Calculated properties

Within DFT (PBEsol), TiSi2C3 in I-4m2 (+0.5% biaxial strain in the (001) plane) is found to have an atomic volume of 11.2 Å³/atom.